Computed values

Crystal	Space group	System	Functional	Theoretical electronic band gap [eV]
Hf2Pt2S3Se5	P3m1	+1% uniaxial strain along [1-100]	HSE06+D3	0.80